DFT results

Task: estimate the r2SCAN result for Cu_Ni at the CSL interface between NiAl(110) and wurtzite AlN(000-1) with N termination of the AlN (most stable solute position, Γ = 1/0.93 atoms/nm², 8:11 interface supercell, twisted by 12.4°, AlN lattice strained 3.7% and -2.7%) (remark: an idealized interface, with no sites tried inside the AlN).
Answer: d_min(Cu-N) at the Cu solute 1.99 angstrom, d_min(Cu-Al) at the Cu solute 2.39 angstrom, d_min(Cu-Ni) at the Cu solute 2.68 angstrom, Bader charge of the Cu solute -0.45 e, μ_Hirshfeld(Cu solute) 0.00 Bohr magnetons and Voronoi cell volume of the Cu solute 14.2 Å³